According to r2SCAN with HSE06 band edges, Fe at the Ba position in tetragonal perovskite BaO3Ti (under the most favourable growth conditions for the dopant, Δμ_Fe = 0 eV and Δμ_Ba = -3.99 eV relative to the elemental phases) (remark: the perfect host is probably unstable at 0 K; not checked against measurements) has a charge-state +2 formation energy (EF at the VB maximum) of -2.04 eV, a charge-state +1 formation energy (EF at the VB maximum) of -0.98 eV, a charge-state 0 formation energy (EF at the VB maximum) of 1.23 eV and a formation energy with the Fermi level at midgap of 0.68 eV.
According to r2SCAN with HSE06 band edges, a Mn interstitial defect in cubic diamond (C) (under the most favourable growth conditions for the dopant, Δμ_Mn = -0.31 eV relative to the elemental phase) (remark: a lower state may be missing; not checked against measurements) has a charge-state +1 formation energy (EF at the VB maximum) of 13.35 eV, a charge-state 0 formation energy (EF at the VB maximum) of 15.27 eV, a charge-state -1 formation energy (EF at the VB maximum) of 18.76 eV, a charge-state -2 formation energy (EF at the VB maximum) of 23.90 eV and a formation energy with the Fermi level at midgap of 15.27 eV.
At the r2SCAN with HSE06 band edges + a polaron self-interaction correction level, Ce at the Ge position in tetragonal GeO2 (under the most favourable growth conditions for the dopant, Δμ_Ce = -8.97 eV and Δμ_Ge = -3.25 eV relative to the elemental phases) (remark: not checked against measurements) shows a charge-state +1 formation energy (EF at the VB maximum) of 3.35 eV.
According to r2SCAN with HSE06 band edges, Ce at the Ge position in zinc-blende GeSi [F-43m] (growth conditions Δμ_Ce = 0 eV and Δμ_Ge = 0 eV, measured from the elemental solids or gases) (remark: not converged with the cell's size; not checked against measurements) has a charge-state +2 formation energy (EF at the VB maximum) of 2.45 eV, a charge-state +1 formation energy (EF at the VB maximum) of 2.05 eV, a charge-state 0 formation energy (EF at the VB maximum) of 2.45 eV, a charge-state -1 formation energy (EF at the VB maximum) of 2.89 eV, a charge-state -2 formation energy (EF at the VB maximum) of 4.36 eV and a formation energy with the Fermi level at midgap of 2.35 eV.
At the hybrid DFT (HSE06) level, Ta at the Be position in bromellite (BeO) (μi = μi(pure element) for every species) (remark: a hybrid suits this metal reservoir poorly; not checked against measurements) shows a charge-state -1 formation energy (EF at the VB maximum) of 17.17 eV and a charge-state -4 formation energy (EF at the VB maximum) of 42.26 eV.
At the r2SCAN+rVV10 with HSE06 band edges level, Cl at the Sb position in cubic GaSb (under the most favourable growth conditions for the dopant, Δμ_Cl = -1.89 eV and Δμ_Sb = -0.42 eV relative to the elemental phases) (remark: an unsure finite-size correction; not checked against measurements) shows a charge-state -2 formation energy (EF at the VB maximum) of 3.77 eV, a charge-state -3 formation energy (EF at the VB maximum) of 5.12 eV and a charge-state -4 formation energy (EF at the VB maximum) of 6.40 eV.
According to r2SCAN with HSE06 band edges, Y at the Ga position in Al7GaN8 [Cm] (chemically ordered alloy, growth conditions giving the lowest formation energy, Δμ(Y) = -2.89 eV, Δμ(Ga) = -0.27 eV with respect to elemental Y and Ga) (remark: not checked against measurements) has a charge-state 0 formation energy (EF at the VB maximum) of 2.26 eV, a charge-state -1 formation energy (EF at the VB maximum) of 8.01 eV and a formation energy with the Fermi level at midgap of 2.26 eV.
At the r2SCAN+rVV10 with HSE06 band edges level, Bi at the S position in tungstenite (S2W) [P6_3/mmc] (under the most favourable growth conditions for the dopant, Δμ_Bi = 0 eV and Δμ_S = -1.37 eV relative to the elemental phases) (remark: not converged with the cell's size; the defect may not keep this charge in a larger cell; not checked against measurements) shows a charge-state +1 formation energy (EF at the VB maximum) of 2.13 eV.
According to r2SCAN with HSE06 band edges, a Co interstitial defect in bixbyite In2O3 [Ia-3] (under the most favourable growth conditions for the dopant, Δμ_Co = 0 eV relative to the elemental phase) (remark: a lower state may be missing; an unsure finite-size correction; not checked against measurements) has a charge-state +4 formation energy (EF at the VB maximum) of -3.62 eV and a charge-state +3 formation energy (EF at the VB maximum) of -3.53 eV.
At the hybrid DFT (HSE06) level, a Cl interstitial defect in alpha-AlF3 (μi = μi(pure element) for every species) (remark: a lower state may be missing; not checked against measurements) shows a charge-state +1 formation energy (EF at the VB maximum) of 1.64 eV and a charge-state 0 formation energy (EF at the VB maximum) of 4.97 eV.
According to r2SCAN+rVV10 with HSE06 band edges + a hydrogenic model with r2SCAN's band mass, Mg at the As position in monoclinic As2Te3 (4i Wyckoff site, 6 Te neighbours, mean distance 2.88 Å, most favourable growth conditions, Δμ_Mg = -2.12 eV and Δμ_As = 0 eV relative to the elemental phases) (remark: not checked against measurements) has a charge-state 0 formation energy (EF at the VB maximum) of 0.75 eV.
According to r2SCAN with HSE06 band edges, a Mn interstitial defect in GaInO4Zn [R3m] (under the most favourable growth conditions for the dopant, Δμ_Mn = -0.93 eV relative to the elemental phase) (remark: a lower state may be missing; an unsure finite-size correction; the guest may have taken a host atom's site; not checked against measurements) has a charge-state +4 formation energy (EF at the VB maximum) of -5.33 eV, a charge-state +3 formation energy (EF at the VB maximum) of -4.88 eV and a formation energy with the Fermi level at midgap of -0.34 eV.
According to hybrid DFT (HSE06), Bi at the Al position in sapphire (Al2O3) (μi = μi(pure element) for every species) (remark: not checked against measurements) has a charge-state -2 formation energy (EF at the VB maximum) of 23.34 eV.
According to r2SCAN with HSE06 band edges, Cd at the Pb position in O3PbZr [Pbam] (4h site, 8 O nearest neighbors, mean bond length 2.73 Å, growth limit giving the lowest formation energy, Δμ(Cd) = -1.42 eV and Δμ(Pb) = -1.39 eV vs. the elemental phases) (remark: not checked against measurements) has a charge-state 0 formation energy (EF at the VB maximum) of 0.63 eV, a charge-state -1 formation energy (EF at the VB maximum) of 3.86 eV, a charge-state -2 formation energy (EF at the VB maximum) of 6.76 eV and a formation energy with the Fermi level at midgap of 0.63 eV.
According to r2SCAN with HSE06 band edges, As at the Ti position in O6Pb2TiZr [R3m] (under the most favourable growth conditions for the dopant, Δμ_As = -0.15 eV and Δμ_Ti = -5.66 eV relative to the elemental phases) (remark: not checked against measurements) has a charge-state +1 formation energy (EF at the VB maximum) of -0.92 eV, a charge-state 0 formation energy (EF at the VB maximum) of 2.33 eV, a charge-state -1 formation energy (EF at the VB maximum) of 4.29 eV and a formation energy with the Fermi level at midgap of 1.02 eV.
According to r2SCAN with HSE06 band edges, C at the O position in bixbyite O3Y2 (under the most favourable growth conditions for the dopant, Δμ_C = -0.22 eV and Δμ_O = -5.88 eV relative to the elemental phases) (remark: an unsure finite-size correction; not checked against measurements) has a charge-state +4 formation energy (EF at the VB maximum) of -7.24 eV.
At the r2SCAN with HSE06 band edges level, a H interstitial defect in sinoite (N2OSi2) (under the most favourable growth conditions for the dopant, Δμ_H = -0.71 eV relative to the elemental phase) (remark: a lower state may be missing; not checked against measurements) shows a charge-state +1 formation energy (EF at the VB maximum) of -1.17 eV, a charge-state 0 formation energy (EF at the VB maximum) of 3.10 eV, a charge-state -1 formation energy (EF at the VB maximum) of 6.45 eV and a formation energy with the Fermi level at midgap of 2.14 eV.
According to r2SCAN+rVV10 with HSE06 band edges, a Zn interstitial defect in CdI2-type HfS2 (under the most favourable growth conditions for the dopant, Δμ_Zn = -0.1 eV relative to the elemental phase) (remark: a lower state may be missing; not checked against measurements) has a charge-state +2 formation energy (EF at the VB maximum) of -2.46 eV and a formation energy with the Fermi level at midgap of -0.61 eV.
At the r2SCAN with HSE06 band edges level, an As interstitial defect in ferroelectric orthorhombic HfO2 (under the most favourable growth conditions for the dopant, Δμ_As = 0 eV relative to the elemental phase) (remark: a lower state may be missing; not checked against measurements) shows a charge-state +2 formation energy (EF at the VB maximum) of 1.80 eV, a charge-state +1 formation energy (EF at the VB maximum) of 4.29 eV, a charge-state 0 formation energy (EF at the VB maximum) of 8.25 eV, a charge-state -1 formation energy (EF at the VB maximum) of 11.53 eV and a charge-state -2 formation energy (EF at the VB maximum) of 15.81 eV.
At the r2SCAN with HSE06 band edges level, a P interstitial defect in Al7BN8 [Cm] (alloy with ordered site occupancies, growth conditions best suited to forming the defect, μ_P − μ_P(elemental) = 0 eV) (remark: a lower state may be missing; an unsure finite-size correction; not checked against measurements) shows a charge-state +3 formation energy (EF at the VB maximum) of -3.60 eV and a formation energy with the Fermi level at midgap of 4.02 eV.
According to r2SCAN with HSE06 band edges, Sn at the Sr position in cubic O3SrTi [Pm-3m] (under the most favourable growth conditions for the dopant, Δμ_Sn = 0 eV and Δμ_Sr = -4.45 eV relative to the elemental phases) (remark: not checked against measurements) has a charge-state +2 formation energy (EF at the VB maximum) of -3.40 eV, a charge-state +1 formation energy (EF at the VB maximum) of -0.93 eV, a charge-state 0 formation energy (EF at the VB maximum) of 0.74 eV and a formation energy with the Fermi level at midgap of -0.06 eV.
At the r2SCAN with HSE06 band edges level, Cd at the Bi position in Aurivillius-phase Bi2O9SrTa2 [Cmc2_1] (under the most favourable growth conditions for the dopant, Δμ_Cd = -1.42 eV and Δμ_Bi = -1.73 eV relative to the elemental phases) (remark: not checked against measurements) shows a charge-state -1 formation energy (EF at the VB maximum) of 2.65 eV and a formation energy with the Fermi level at midgap of 0.77 eV.
At the r2SCAN with HSE06 band edges level, Al at the Ga position in corundum-type Ga2O3 (under the most favourable growth conditions for the dopant, Δμ_Al = -3.27 eV and Δμ_Ga = -0.17 eV relative to the elemental phases) (remark: not checked against measurements) shows a charge-state +2 formation energy (EF at the VB maximum) of -0.60 eV, a charge-state 0 formation energy (EF at the VB maximum) of 0.11 eV and a formation energy with the Fermi level at midgap of 0.11 eV.
According to r2SCAN+rVV10 with HSE06 band edges, Ta at the Bi position in BiSbTe3 [P2/m] (chemically ordered alloy, growth conditions giving the lowest formation energy, Δμ(Ta) = -0.84 eV, Δμ(Bi) = -0.34 eV with respect to elemental Ta and Bi) (remark: an unsure finite-size correction; not checked against measurements) has a charge-state +2 formation energy (EF at the VB maximum) of 0.35 eV, a charge-state +1 formation energy (EF at the VB maximum) of 0.80 eV, a charge-state 0 formation energy (EF at the VB maximum) of 1.31 eV and a formation energy with the Fermi level at midgap of 0.96 eV.
At the r2SCAN with HSE06 band edges level, Cl at the N position in c-BN (under the most favourable growth conditions for the dopant, Δμ_Cl = -1.49 eV and Δμ_N = -2.63 eV relative to the elemental phases) (remark: not converged with the cell's size; an unsure finite-size correction; not checked against measurements) shows a charge-state +2 formation energy (EF at the VB maximum) of 2.19 eV and a formation energy with the Fermi level at midgap of 7.98 eV.
According to r2SCAN with HSE06 band edges, Bi at the Zr position in HfO4Zr [Cmmm] (under the most favourable growth conditions for the dopant, Δμ_Bi = -1.56 eV and Δμ_Zr = -9.04 eV relative to the elemental phases) (remark: the host itself is unstable; the chemical potentials are unsure; not checked against measurements) has a charge-state +1 formation energy (EF at the VB maximum) of -0.77 eV, a charge-state 0 formation energy (EF at the VB maximum) of 1.30 eV, a charge-state -1 formation energy (EF at the VB maximum) of 3.11 eV and a formation energy with the Fermi level at midgap of 0.46 eV.
At the r2SCAN with HSE06 band edges level, interstitial Ar in 3C-SiC [F-43m] (in the growth that favours it most, with chemical potentials relative to the elements of 0 eV for Ar) (remark: a lower state may be missing; not checked against measurements) shows a charge-state +2 formation energy (EF at the VB maximum) of 11.60 eV, a charge-state +1 formation energy (EF at the VB maximum) of 13.02 eV, a charge-state 0 formation energy (EF at the VB maximum) of 15.15 eV and a formation energy with the Fermi level at midgap of 13.83 eV.
According to hybrid DFT (HSE06), Pt at the Ti position in anatase (O2Ti) (μi = μi(pure element) for every species) (remark: a hybrid suits this metal reservoir poorly; not checked against measurements) has a charge-state -2 formation energy (EF at the VB maximum) of 15.88 eV.
According to r2SCAN with HSE06 band edges, Mo on Al's site in zinc-blende AlP [F-43m] (in the growth that favours it most, with chemical potentials relative to the elements of -1.16 eV for Mo and -1.24 eV for Al) (remark: not checked against measurements) has a charge-state +2 formation energy (EF at the VB maximum) of 1.54 eV, a charge-state +1 formation energy (EF at the VB maximum) of 1.44 eV, a charge-state 0 formation energy (EF at the VB maximum) of 3.06 eV, a charge-state -1 formation energy (EF at the VB maximum) of 5.24 eV, a charge-state -2 formation energy (EF at the VB maximum) of 8.24 eV and a formation energy with the Fermi level at midgap of 2.58 eV.
According to r2SCAN with HSE06 band edges, interstitial Fe in wurtzite InN [P63mc] (with chemical potentials relative to the elements of -0.05 eV for Fe) (remark: an unsure finite-size correction; a lower state may be missing; the defect may not keep this charge in a larger cell; not checked against measurements) has a charge-state +4 formation energy (EF at the VB maximum) of 0.71 eV.
According to r2SCAN with HSE06 band edges, P at the Al position in wurtzite AlN [P6_3mc] (under the most favourable growth conditions for the dopant, Δμ_P = 0 eV and Δμ_Al = -2.23 eV relative to the elemental phases) (remark: not checked against measurements) has a charge-state +2 formation energy (EF at the VB maximum) of -4.35 eV, a charge-state +1 formation energy (EF at the VB maximum) of 0.40 eV, a charge-state 0 formation energy (EF at the VB maximum) of 3.77 eV, a charge-state -1 formation energy (EF at the VB maximum) of 8.65 eV, a charge-state -2 formation energy (EF at the VB maximum) of 13.32 eV and a formation energy with the Fermi level at midgap of 1.25 eV.
According to r2SCAN+rVV10 with HSE06 band edges, Si on Te's site in 2H-MoTe2 [P63/mmc] (in the growth that favours it most, with chemical potentials relative to the elements of -0.59 eV for Si and -0.3 eV for Te) (remark: a lower state may be missing; the defect may not keep this charge in a larger cell; not checked against measurements) has a charge-state -2 formation energy (EF at the VB maximum) of 4.39 eV.